Calculated properties

the breaking of the Sc-N bond in a cluster model of ScN, Sc(OH)F(H$_2$O)-NHSc(OH)$_2$(H$_2$O), by HF with H$_3$O⁺ participation in the aqueous phase (3 further explicit waters, etchant at 1 mol/L, its parts already together, a path on which the metal first binds the new group) was studied in ωB97M-V/C-PCM//B3LYP-D4 (remark: this method missed its lab check; includes the metal's uptake of water; the metal may hold too few waters; forms with a further bridge, which can be much lower, were left out), where its reactant-complex free energy at 25 °C, referenced to the free reactants equals -207.4 kJ/mol, its Gibbs free energy change at 25 °C from the separated reactants to transition state 1 (Sc-F bond-forming step) equals -169.0 kJ/mol, its relative free energy of the pre-cleavage intermediate carrying a new non-aqua ligand on the metal (25 °C, sum of isolated reactants set to zero) equals -243.4 kJ/mol, its relative Gibbs energy of TS2 (Sc-N cleavage and H transfer, 25 °C, separated reactants = 0) equals -177.5 kJ/mol and its ΔG$_{PC}$ relative to isolated reactants (T = 25 °C) equals -296.2 kJ/mol.
Si-Si bond cleavage by aqueous HF in the SiF$_3$-Si(SiH$_3$)(GeH$_3$)$_2$ cluster model of SiGe (3 further explicit waters, etchant at 1 mol/L, associative path) was studied in LC-ωPBE-D3(BJ)/SMD//B3LYP-D4 (remark: this method missed its lab check), where its reactant-complex free energy at 25 °C, referenced to the free reactants equals 29.8 kJ/mol, its ΔG for forming the first intermediate, an adduct, from the separate reactants at 25 °C equals 7.7 kJ/mol, its ΔG‡ of TS2 (Si–Si scission, 25 °C) measured from the separated reactants equals 104.8 kJ/mol, its G(INT2) − G(separated reactants) at 25 °C (bond broken, new group on the center) equals 97.1 kJ/mol, its G$_{rel}$ of TS3 (Si–O formation + H transfer, 25 °C, zero at isolated reactants) equals 95.2 kJ/mol and its ΔG$_{PC}$ relative to isolated reactants (T = 25 °C) equals -73.3 kJ/mol.
the aqueous-phase reaction of HF$_2$⁻/NH$_4$⁺ with the low-k OSG model cluster Si(OSiH$_3$)(CH$_3$)$_2$–OSiH$_3$ that breaks the Si–O bond (3 further explicit waters, etchant at 1 mol/L, its parts already together, associative path) was studied in LC-ωPBE-D3(BJ)/SMD//B3LYP-D4 (remark: this method missed its lab check), where its reactant-complex free energy at 25 °C, referenced to the free reactants equals 28.0 kJ/mol, its relative Gibbs energy of TS1 (Si-F bond forming and H transfer, 25 °C, separated reactants taken as zero) equals 82.9 kJ/mol, its free energy ΔG of the reaction intermediate referenced to infinitely separated reactants (adduct, 25 °C) equals 69.2 kJ/mol, its relative Gibbs energy of TS2 at 25 °C (Si-O cleavage and 2 H transfers, separated reactants set to zero) equals 75.0 kJ/mol and its ΔG$_{PC}$ relative to isolated reactants (T = 25 °C) equals 36.0 kJ/mol.
the wet-etch step in which OH⁻ breaks the Ge-Ge bond of Ge(OH)-Ge at a corner of a ten-atom germanium cluster terminated by H (cluster model of the (111) Ge face), in aqueous solution (3 further explicit waters, etchant at 1 mol/L, direct path with no adduct) was studied in LC-ωPBE-D3(BJ)/SMD//B3LYP-D4 (remark: this method missed its lab check), where its reactant-complex free energy at 25 °C, referenced to the free reactants equals 15.4 kJ/mol, its Gibbs free energy change from the separated reactants to the bond-cleaved intermediate bearing a new group on the central atom at 25 °C equals 78.2 kJ/mol, its Gibbs free energy of the second transition state (H transfer) relative to the separated reactants at 25 °C equals 106.0 kJ/mol and its ΔG$_{PC}$ relative to isolated reactants (T = 25 °C) equals 36.3 kJ/mol.
Within LC-ωPBE-D3(BJ)/SMD//B3LYP-D4, W–O bond cleavage in WO$_2$(OH)-OWO$_2$OH (a cluster model of WO$_3$) by H$_3$PO$_4$ in aqueous solution (no further explicit waters, etchant at 1 mol/L, a path on which the metal first binds the new group) (remark: this method missed its lab check; includes the metal's uptake of water; the metal may hold too few waters; forms with a further bridge, which can be much lower, were left out) is found to have a reactant-complex free energy at 25 °C, referenced to the free reactants of -9.0 kJ/mol, a Gibbs free energy change at 25 °C from the separated reactants to transition state 1 (W-O bond-forming step) of -0.3 kJ/mol, a Gibbs free energy of the first intermediate (bond intact, new non-water ligand on the metal) relative to the separated reactants at 25 °C of -23.8 kJ/mol, a ΔG$_{TS2}$ relative to the free reactants (W-O bond forming, T = 25 °C) of -7.5 kJ/mol, a Gibbs energy of the 2nd intermediate with respect to the infinitely separated reactants at 25 °C (bond retained, new group other than water coordinated to the metal) of -17.2 kJ/mol and a ΔG$_{PC}$ relative to isolated reactants (T = 25 °C) of 7.4 kJ/mol.
Si–O bond cleavage in Si(OH)$_2$F-OSiH$_3$ (a cluster model of SiO$_2$) by HF$_2$⁻ in aqueous solution (no further explicit waters, etchant at 1 mol/L, associative path) was studied in ωB97M-V/C-PCM//B3LYP-D4 (remark: this method missed its lab check; with so few waters the separated reactants lie too high, so the etchant seems too reactive), where its reactant-complex free energy at 25 °C, referenced to the free reactants equals -11.1 kJ/mol, its Gibbs free energy change at 25 °C from the separated reactants to transition state 1 (Si-F bond-forming step) equals 8.6 kJ/mol, its free energy ΔG of the reaction intermediate referenced to infinitely separated reactants (adduct, 25 °C) equals -8.0 kJ/mol, its relative Gibbs energy of TS2 (Si-O cleavage and H transfer, 25 °C, separated reactants = 0) equals 25.6 kJ/mol and its ΔG$_{PC}$ relative to isolated reactants (T = 25 °C) equals -21.8 kJ/mol.
NH$_3$-promoted Si–C hydrolysis in water of Si(OSiH$_3$)$_2$(OH)-CH$_3$ (a cluster model of low-k organosilicate glass) (3 further explicit waters, etchant at 1 mol/L, associative path) was studied in LC-ωPBE-D3(BJ)/SMD//B3LYP-D4 (remark: this method missed its lab check), where its reactant-complex free energy at 25 °C, referenced to the free reactants equals 19.7 kJ/mol, its relative Gibbs energy of TS1 (Si-O bond forming and H transfer, 25 °C, separated reactants taken as zero) equals 68.5 kJ/mol, its free energy ΔG of the reaction intermediate referenced to infinitely separated reactants (adduct, 25 °C) equals 60.7 kJ/mol, its Gibbs energy of the Si–C cleavage/H-transfer transition state (TS2) at 25 °C measured from the reactants at infinite separation equals 168.9 kJ/mol and its ΔG$_{PC}$ relative to isolated reactants (T = 25 °C) equals -73.1 kJ/mol.
the attack of HF(aq) that breaks the Si–N bond of SiF$_3$-NHSiH$_3$ (a cluster representing silicon nitride) (4 further explicit waters, etchant at 1 mol/L, associative path) was studied in ωB97M-V/SMD//B3LYP-D4 (remark: this method missed its lab check), where its reactant-complex free energy at 25 °C, referenced to the free reactants equals 29.2 kJ/mol, its relative Gibbs energy of TS1 (Si-F bond forming and H transfer, 25 °C, separated reactants taken as zero) equals 29.2 kJ/mol, its ΔG for forming the first intermediate, an adduct, from the separate reactants at 25 °C equals -6.5 kJ/mol, its Gibbs free energy of the second transition state (H transfer) relative to the separated reactants at 25 °C equals -1.4 kJ/mol, its Gibbs free energy of the second intermediate (adduct) relative to the separated reactants at 25 °C equals -20.3 kJ/mol and its ΔG(isolated reactants → TS3) at 25 °C with the Si-O bond forming in TS3 equals -10.6 kJ/mol.
H$_3$O⁺-assisted Si–O bond scission by aqueous H$_3$PO$_4$ in the Si(OH)$_3$–OB(OH)$_2$ cluster model of borosilicate glass (3 further explicit waters, etchant at 1 mol/L, its parts already together, associative path) was studied in PBE0-D3(BJ)/SMD//B3LYP-D4 (remark: this method missed its lab check), where its reactant-complex free energy at 25 °C, referenced to the free reactants equals 20.8 kJ/mol, its Gibbs free energy change at 25 °C from the separated reactants to transition state 1 (Si-O bond-forming step) equals 59.7 kJ/mol, its ΔG for forming the first intermediate, an adduct, from the separate reactants at 25 °C equals 44.2 kJ/mol, its Gibbs free energy of the second transition state (H transfer) relative to the separated reactants at 25 °C equals 60.7 kJ/mol, its Gibbs free energy of the second intermediate (adduct) relative to the separated reactants at 25 °C equals 56.8 kJ/mol and its relative Gibbs energy of TS3 (Si-O scission, 25 °C, separated reactants = 0) equals 61.1 kJ/mol.
Within PBE0-D3(BJ)/SMD//B3LYP-D4, the scission of the Si-N bond of Si(OH)$_3$-NHSi(NH$_2$)$_3$ (a Si3N4 model cluster) by HF$_2$⁻ in aqueous solution (3 further explicit waters, etchant at 1 mol/L, associative path) (remark: this method missed its lab check) is found to have a reactant-complex free energy at 25 °C, referenced to the free reactants of -8.8 kJ/mol, a Gibbs free energy change at 25 °C from the separated reactants to transition state 1 (Si-F bond-forming step) of 57.3 kJ/mol, a free energy ΔG of the reaction intermediate referenced to infinitely separated reactants (adduct, 25 °C) of 0.2 kJ/mol and a ΔG$_{PC}$ relative to isolated reactants (T = 25 °C) of -31.4 kJ/mol.
Within r2SCAN-D4/SMD//B3LYP-D4, aqueous-phase Zr–O bond breaking by the HF$_2$⁻ anion in zirconium silicate modeled by the ZrF$_3$-OSi(OH)$_3$ cluster (3 further explicit waters, etchant at 1 mol/L, a path on which the metal first binds the new group) (remark: this method missed its lab check; includes the metal's uptake of water; the metal may hold too few waters; forms with a further bridge, which can be much lower, were left out) is found to have a reactant-complex free energy at 25 °C, referenced to the free reactants of -91.2 kJ/mol, a relative Gibbs energy of TS1 (Zr-F bond forming and H transfer, 25 °C, separated reactants taken as zero) of -60.3 kJ/mol, a Gibbs free energy of the first intermediate (bond intact, new non-water ligand on the metal) relative to the separated reactants at 25 °C of -107.1 kJ/mol, a relative Gibbs energy of TS2 (Zr-F formation and H transfer, 25 °C, separated reactants = 0) of -69.3 kJ/mol, a Gibbs energy of the 2nd intermediate with respect to the infinitely separated reactants at 25 °C (bond retained, new group other than water coordinated to the metal) of -116.2 kJ/mol and an IM3 free energy (ΔG) measured from the separate reactants at 25 °C with a new group other than water attached to the metal before bond cleavage of -124.5 kJ/mol.
the aqueous cleavage of the Ge-O bond of GeF3-OSi(OH)3 (a cluster model of a silicate of Ge) by acid hydrolysis with H3O⁺ (3 further explicit waters, etchant at 1 mol/L, associative path) was studied in LC-ωPBE-D3(BJ)/SMD//B3LYP-D4 (remark: this method missed its lab check), where its reactant-complex free energy at 25 °C, referenced to the free reactants equals 37.8 kJ/mol, its relative Gibbs energy of TS1 (Ge-O bond forming and H transfer, 25 °C, separated reactants taken as zero) equals 38.0 kJ/mol, its ΔG for forming the first intermediate, an adduct, from the separate reactants at 25 °C equals 12.8 kJ/mol, its ΔG$_{TS2}$ relative to the free reactants (Ge-O bond forming, T = 25 °C) equals 25.3 kJ/mol, its Gibbs free energy of the second intermediate (adduct) relative to the separated reactants at 25 °C equals 0.9 kJ/mol and its free energy of adduct intermediate IM3 with respect to the isolated reactants at 25 °C equals 0.0 kJ/mol.
HF attack on Si(OH)$_3$-OH in water with cleavage of the Si-O bond (4 further explicit waters, etchant at 1 mol/L, associative path) was studied in r2SCAN-D4/SMD//B3LYP-D4 (remark: this method missed its lab check), where its reactant-complex free energy at 25 °C, referenced to the free reactants equals 10.3 kJ/mol, its Gibbs free energy change at 25 °C from the separated reactants to transition state 1 (Si-F bond-forming step) equals 51.2 kJ/mol, its ΔG for forming the first intermediate, an adduct, from the separate reactants at 25 °C equals 25.5 kJ/mol, its Gibbs free energy of the second intermediate (adduct) relative to the separated reactants at 25 °C equals 15.2 kJ/mol, its relative Gibbs energy of TS3 (Si-O scission, 25 °C, separated reactants = 0) equals 25.2 kJ/mol and its ΔG$_{PC}$ relative to isolated reactants (T = 25 °C) equals -8.1 kJ/mol.
Within ωB97M-V/SMD//B3LYP-D4, the hydrolytic cleavage of Si-O in Si(OH)$_3$-OH facilitated by H$_3$PO$_4$, in water (3 further explicit waters, etchant at 1 mol/L, associative path) (remark: this method missed its lab check) is found to have a reactant-complex free energy at 25 °C, referenced to the free reactants of 13.7 kJ/mol.
Within PBE0-D3(BJ)/SMD//B3LYP-D4, the aqueous cleavage of the Si-O bond of Si(OH)3-OB(OH)3⁻ (a cluster model of borosilicate glass) by HF2⁻ with NH4⁺ (3 further explicit waters, etchant at 1 mol/L, its parts already together, associative path) (remark: this method missed its lab check) is found to have a reactant-complex free energy at 25 °C, referenced to the free reactants of -4.6 kJ/mol, a Gibbs free energy change at 25 °C from the separated reactants to transition state 1 (Si-F bond-forming step) of 44.8 kJ/mol, a ΔG for forming the first intermediate, an adduct, from the separate reactants at 25 °C of 30.0 kJ/mol, a Gibbs free energy of the second transition state (H transfer) relative to the separated reactants at 25 °C of 42.2 kJ/mol, a Gibbs free energy of the second intermediate (adduct) relative to the separated reactants at 25 °C of 19.4 kJ/mol and a ΔG$_{PC}$ relative to isolated reactants (T = 25 °C) of -11.6 kJ/mol.
the aqueous cleavage of the Si-N bond of Si(OSi(OH)3)(OH)2-NHSiH3 (a cluster model of nitride with silica on it) by H3PO4 with H3O⁺ (3 further explicit waters, etchant at 1 mol/L, its parts already together, associative path) was studied in LC-ωPBE-D3(BJ)/SMD//B3LYP-D4 (remark: this method missed its lab check), where its reactant-complex free energy at 25 °C, referenced to the free reactants equals 13.5 kJ/mol, its Gibbs free energy change at 25 °C from the separated reactants to transition state 1 (Si-O bond-forming step) equals 26.9 kJ/mol, its free energy ΔG of the reaction intermediate referenced to infinitely separated reactants (adduct, 25 °C) equals -2.0 kJ/mol, its ΔG$_{TS2}$ relative to the free reactants (Si-N breaking, T = 25 °C) equals 13.2 kJ/mol and its ΔG$_{PC}$ relative to isolated reactants (T = 25 °C) equals -47.0 kJ/mol.
the oxidation of the Ge–H bond in the SiGe cluster model Ge(SiH$_3$)$_2$(OH)–H by H$_2$O$_2$ in aqueous solution (3 further explicit waters, etchant at 1 mol/L, multistep oxidation) was studied in ωB97M-V/SMD//B3LYP-D4 (remark: this method missed its lab check), where its reactant-complex free energy at 25 °C, referenced to the free reactants equals 20.4 kJ/mol, its relative Gibbs free energy of TS1 (Ge-O bond forming and 3 H transfers, 25 °C, separated reactants set to zero) equals 102.8 kJ/mol, its free energy ΔG of the reaction intermediate referenced to infinitely separated reactants (adduct, 25 °C) equals 93.6 kJ/mol and its ΔG$_{PC}$ relative to isolated reactants (T = 25 °C) equals -362.6 kJ/mol.
Within LC-ωPBE-D3(BJ)/SMD//B3LYP-D4, Si-Si bond oxidation by H$_2$SO$_5$ in water (silicon cluster model SiF$_3$-SiH$_3$) (3 further explicit waters, etchant at 1 mol/L, its parts already together, multistep oxidation) (remark: this method missed its lab check) is found to have a reactant-complex free energy at 25 °C, referenced to the free reactants of 25.7 kJ/mol, a free energy ΔG of the reaction intermediate referenced to infinitely separated reactants (adduct, 25 °C) of 61.0 kJ/mol, a ΔG(TS2) vs. separated reactants (Si–O formation, Si–Si and O–O scission, H transfer, 25 °C) of 87.4 kJ/mol and a ΔG$_{PC}$ relative to isolated reactants (T = 25 °C) of -508.4 kJ/mol.
Within LC-ωPBE-D3(BJ)/SMD//B3LYP-D4, the aqueous cleavage of the Si-O bond of Si(OSiH3)(OH)2-OSiH3 (a cluster model of SiO2) by HF2⁻ (6 further explicit waters, etchant at 1 mol/L, associative path) (remark: this method missed its lab check) is found to have a reactant-complex free energy at 25 °C, referenced to the free reactants of 18.1 kJ/mol, a Gibbs free energy change at 25 °C from the separated reactants to transition state 1 (Si-F bond-forming step) of 46.9 kJ/mol, a ΔG for forming the first intermediate, an adduct, from the separate reactants at 25 °C of 40.8 kJ/mol, a Gibbs free energy of the second intermediate (adduct) relative to the separated reactants at 25 °C of 42.1 kJ/mol, a relative Gibbs energy of TS3 (Si-O scission, 25 °C, separated reactants = 0) of 44.4 kJ/mol and a ΔG$_{PC}$ relative to isolated reactants (T = 25 °C) of 23.5 kJ/mol.
Within DLPNO-CCSD(T)/CBS//B3LYP-D4 plus ωB97M-V/SMD solvation, Si–Si bond cleavage in the silicon cluster model SiH$_3$-SiH$_3$ by HF$_2$⁻ in aqueous solution (1 further explicit water, etchant at 1 mol/L, associative path) (remark: this method missed its lab check; with so few waters the separated reactants lie too high, so the etchant seems too reactive) is found to have a reactant-complex free energy at 25 °C, referenced to the free reactants of 32.4 kJ/mol, a free energy ΔG of the reaction intermediate referenced to infinitely separated reactants (adduct, 25 °C) of 68.6 kJ/mol, a ΔG(25 °C) for separated reactants → TS2 (2 H transfers accompanying Si–Si cleavage) of 106.2 kJ/mol and a ΔG$_{PC}$ relative to isolated reactants (T = 25 °C) of -78.5 kJ/mol.
wet-chemical scission of the organosilicate low-k model compound Si(OSiH$_3$)(OH)$_2$–CH$_3$ at its Si–C bond by F⁻ plus NH$_4$⁺ in aqueous medium (3 further explicit waters, etchant at 1 mol/L, its parts already together, associative path) was studied in ωB97M-V/C-PCM//B3LYP-D4 (remark: this method missed its lab check), where its reactant-complex free energy at 25 °C, referenced to the free reactants equals 17.9 kJ/mol, its Gibbs free energy change at 25 °C from the separated reactants to transition state 1 (Si-F bond-forming step) equals 51.2 kJ/mol, its free energy ΔG of the reaction intermediate referenced to infinitely separated reactants (adduct, 25 °C) equals 36.7 kJ/mol, its Gibbs energy of the Si–C cleavage/H-transfer transition state (TS2) at 25 °C measured from the reactants at infinite separation equals 163.5 kJ/mol and its ΔG$_{PC}$ relative to isolated reactants (T = 25 °C) equals -67.8 kJ/mol.
Within LC-ωPBE-D3(BJ)/SMD//B3LYP-D4, the aqueous oxidation of the Ge-Si bond of Ge(SiH3)(OH)F-SiH3 (a cluster model of SiGe) by peracetic acid (3 further explicit waters, etchant at 1 mol/L, multistep oxidation) (remark: this method missed its lab check) is found to have a reactant-complex free energy at 25 °C, referenced to the free reactants of 15.6 kJ/mol, a relative Gibbs free energy of TS1 (Si-O bond forming and 3 H transfers, 25 °C, separated reactants set to zero) of 70.0 kJ/mol, a G$_{rel}$ (intermediate, scissile bond intact, 25 °C, zero at separated reactants) of 59.9 kJ/mol, a Gibbs energy of the second transition state relative to the separated reactants (Ge-O forms, Ge-Si breaks, O-O breaks and 2 H transfers, 25 °C) of 82.9 kJ/mol and a ΔG$_{PC}$ relative to isolated reactants (T = 25 °C) of -444.1 kJ/mol.
Within ωB97M-V/C-PCM//B3LYP-D4, rupture of the silicon–carbon bond of the low-k organosilicate model compound Si(OH)$_3$-CH$_3$ by HF in an aqueous medium (no further explicit waters, etchant at 1 mol/L, associative path) (remark: this method missed its lab check) is found to have a reactant-complex free energy at 25 °C, referenced to the free reactants of 2.2 kJ/mol, a relative Gibbs energy of TS1 (Si-F bond forming and H transfer, 25 °C, separated reactants taken as zero) of 102.9 kJ/mol, a free energy ΔG of the reaction intermediate referenced to infinitely separated reactants (adduct, 25 °C) of 61.8 kJ/mol, a Gibbs energy of the Si–C cleavage/H-transfer transition state (TS2) at 25 °C measured from the reactants at infinite separation of 163.4 kJ/mol and a ΔG$_{PC}$ relative to isolated reactants (T = 25 °C) of -113.2 kJ/mol.
Within LC-ωPBE-D3(BJ)/SMD//B3LYP-D4, aqueous HF-assisted peracetic acid oxidation of the Si-Si bond of SiH(SiH$_3$)F-SiH$_3$, a cluster model for silicon (3 further explicit waters, etchant at 1 mol/L, its parts already together, multistep oxidation) (remark: this method missed its lab check) is found to have a reactant-complex free energy at 25 °C, referenced to the free reactants of 25.9 kJ/mol, a free energy ΔG of the reaction intermediate referenced to infinitely separated reactants (adduct, 25 °C) of 35.7 kJ/mol, a relative free energy ΔG of transition state 2 (3 H transfers accompanying Si–O formation and rupture of Si–Si and O–O) at 25 °C with the separated reactants taken as zero of 96.5 kJ/mol and a ΔG$_{PC}$ relative to isolated reactants (T = 25 °C) of -505.8 kJ/mol.
Within LC-ωPBE-D3(BJ)/SMD//B3LYP-D4, Cd–Se bond cleavage in Cd(OH)(H$_2$O)$_2$-SeH (a cluster model of CdSe) by HBr in aqueous solution (3 further explicit waters, etchant at 1 mol/L, its parts already together, a path on which the metal first binds the new group) (remark: this method missed its lab check; includes the metal's uptake of water; the metal may hold too few waters) is found to have a reactant-complex free energy at 25 °C, referenced to the free reactants of -69.4 kJ/mol, a Gibbs free energy change at 25 °C from the separated reactants to transition state 1 (Cd-Br bond-forming step) of -62.6 kJ/mol, a relative free energy of the pre-cleavage intermediate carrying a new non-aqua ligand on the metal (25 °C, sum of isolated reactants set to zero) of -89.5 kJ/mol, a ΔG$_{TS2}$ relative to the free reactants (Cd-Se breaking, T = 25 °C) of -39.2 kJ/mol and a ΔG$_{PC}$ relative to isolated reactants (T = 25 °C) of -45.7 kJ/mol.
aqueous-phase scission of the Si-N linkage of the cluster Si(NH$_2$)(OH)$_2$-NHSiH$_3$ (model for Si3N4) by HO$_2$⁻, keeping the anion's O-O bond unbroken (3 further explicit waters, etchant at 1 mol/L, associative path) was studied in r2SCAN-D4/SMD//B3LYP-D4 (remark: this method missed its lab check), where its reactant-complex free energy at 25 °C, referenced to the free reactants equals -8.5 kJ/mol, its Gibbs free energy change at 25 °C from the separated reactants to transition state 1 (Si-O bond-forming step) equals 27.0 kJ/mol, its ΔG for forming the first intermediate, an adduct, from the separate reactants at 25 °C equals 10.2 kJ/mol, its Gibbs free energy of the second transition state (H transfer) relative to the separated reactants at 25 °C equals 24.5 kJ/mol, its Gibbs free energy of the second intermediate (adduct) relative to the separated reactants at 25 °C equals 21.4 kJ/mol and its relative Gibbs energy of TS3 (Si-N scission, 25 °C, separated reactants = 0) equals 23.6 kJ/mol.
Within LC-ωPBE-D3(BJ)/SMD//B3LYP-D4, F⁻-induced Si–Si bond scission in the silicon model cluster SiH(SiH$_3$)$_2$–SiH$_3$ in water (no further explicit waters, etchant at 1 mol/L, associative path) (remark: this method missed its lab check; with so few waters the separated reactants lie too high, so the etchant seems too reactive) is found to have a reactant-complex free energy at 25 °C, referenced to the free reactants of 8.2 kJ/mol, a Gibbs free energy change at 25 °C from the separated reactants to transition state 1 (Si-F bond-forming step) of 11.4 kJ/mol, a free energy ΔG of the reaction intermediate referenced to infinitely separated reactants (adduct, 25 °C) of -8.3 kJ/mol and a ΔG$_{PC}$ relative to isolated reactants (T = 25 °C) of 53.3 kJ/mol.
Within r2SCAN-D4/SMD//B3LYP-D4, hydrolytic Hf–N bond scission by H2O in aqueous solution (oxidised hafnium nitride surface modelled as a HfF$_3$-NH$_2$ cluster) (3 further explicit waters, in pure water, hydrolysis) (remark: this method missed its lab check; includes the metal's uptake of water; the metal may hold too few waters) is found to have a reactant-complex free energy at 25 °C, referenced to the free reactants of -156.1 kJ/mol, a ΔG(separated reactants → TS) at 25 °C for Hf–N rupture of -112.0 kJ/mol and a ΔG$_{PC}$ relative to isolated reactants (T = 25 °C) of -163.8 kJ/mol.
Within LC-ωPBE-D3(BJ)/SMD//B3LYP-D4, the hydrolysis of the Si-Si bond in Si(SiH$_3$)(OH)$_2$-SiH$_3$ (a cluster model of silicon) in aqueous solution (no further explicit waters, etchant at 1 mol/L, direct path with no adduct) (remark: this method missed its lab check) is found to have a reactant-complex free energy at 25 °C, referenced to the free reactants of 6.7 kJ/mol, a Gibbs energy of the transition state relative to the separated reactants (Si-O forming, Si-Si breaking and H transfer, 25 °C) of 151.9 kJ/mol and a ΔG$_{PC}$ relative to isolated reactants (T = 25 °C) of -88.2 kJ/mol.
the aqueous cleavage of the Si-Si bond of Si(OH)-Si at a corner of a ten-atom cage cut from silicon and capped with H, as on a (111) face (a cluster model of silicon) by acid hydrolysis with H3O⁺ (3 further explicit waters, etchant at 1 mol/L, direct path with no adduct) was studied in r2SCAN-D4/SMD//B3LYP-D4 (remark: this method missed its lab check; probably too high, as the hydronium must stay beside the bond), where its reactant-complex free energy at 25 °C, referenced to the free reactants equals 25.8 kJ/mol, its G(TS) − G(separated reactants) at 25 °C for forming Si-O, breaking Si-Si and transferring 3 H equals 152.0 kJ/mol and its ΔG$_{PC}$ relative to isolated reactants (T = 25 °C) equals -23.8 kJ/mol.
the scission of the Si-N bond of Si(NH$_2$)F$_2$-N(SiH$_3$)$_2$ (a Si3N4 model cluster) by H$_2$F$_3$⁻ in aqueous solution (3 further explicit waters, etchant at 1 mol/L, associative path) was studied in ωB97M-V/SMD//B3LYP-D4 (remark: this method missed its lab check), where its reactant-complex free energy at 25 °C, referenced to the free reactants equals 31.1 kJ/mol, its relative Gibbs energy of TS1 (Si-F bond forming and H transfer, 25 °C, separated reactants taken as zero) equals 34.9 kJ/mol, its ΔG for forming the first intermediate, an adduct, from the separate reactants at 25 °C equals -5.3 kJ/mol, its Gibbs free energy of the second intermediate (adduct) relative to the separated reactants at 25 °C equals -35.5 kJ/mol, its G$_{rel}$ of TS3 (Si–F formation + H transfer, 25 °C, zero at isolated reactants) equals -23.5 kJ/mol and its free energy of adduct intermediate IM3 with respect to the isolated reactants at 25 °C equals -76.4 kJ/mol.
the breaking of the Ge-O bond in a cluster model of GeO$_2$, Ge(OGeH$_3$)$_2$(OH)-OGeH$_3$, by HF with H$_3$O⁺ participation in the aqueous phase (3 further explicit waters, etchant at 1 mol/L, its parts already together, associative path) was studied in ωB97M-V/SMD//B3LYP-D4 (remark: this method missed its lab check), where its reactant-complex free energy at 25 °C, referenced to the free reactants equals 12.9 kJ/mol, its relative Gibbs free energy of TS1 (Ge-F bond forming and 2 H transfers, 25 °C, separated reactants set to zero) equals 29.9 kJ/mol, its free energy ΔG of the reaction intermediate referenced to infinitely separated reactants (adduct, 25 °C) equals -0.9 kJ/mol, its ΔG$_{TS2}$ relative to the free reactants (Ge-O breaking, T = 25 °C) equals 14.9 kJ/mol and its ΔG$_{PC}$ relative to isolated reactants (T = 25 °C) equals 5.8 kJ/mol.